DFT results

H3PO4-mediated Si–O bond hydrolysis in Si(OH)3–OSi(OH)F2 (SiO2 cluster model) in water (microsolvated by 3 extra waters, 1 mol/L etchant, associative route) was studied in ωB97M-V/SMD//B3LYP-D4 (remark: this method missed its lab check), where its electronic energy ΔE of intermediate 2 (adduct) referenced to the free reactants equals -6.1 kJ/mol.
H3PO4-aided hydrolysis (aq) of Si-O in SiF2-O, ring SiF2O(SiH2O)2, strained SiO2 cluster model (microsolvated by 3 extra waters, 1 mol/L etchant, associative route) was studied in ωB97M-V/SMD//B3LYP-D4 (remark: this method missed its lab check), where its electronic energy ΔE of intermediate 2 (adduct) referenced to the free reactants equals -14.8 kJ/mol.
the aqueous cleavage of the Si-O bond of Si(OH)2F-OH by F⁻ with NH4⁺ (3 extra explicit H2O, [preassociated etchant] = 1 M, associative mechanism) was studied in ωB97M-V/SMD//B3LYP-D4 (remark: this method missed its lab check; a structure keeps a stray imaginary mode), where its electronic energy ΔE of intermediate 2 (adduct) referenced to the free reactants equals -20.8 kJ/mol.